Computed values

HfO2 (Pca21), Mg on Hf's site, charge -1, spin 1/2, about C1 symmetry, nucleus: O with 3 Hf at 2.02 to 2.21 Å, 2.6 Å from the atom with the most spin by r2SCAN on HSE06 geometries (remark: this charge is never the stable one; the electron may be partly the host's own) => quadrupole coupling eQVzz/h of ¹⁷O 1.88 MHz, net spin on the atom (in its Voronoi cell) 0.085 electrons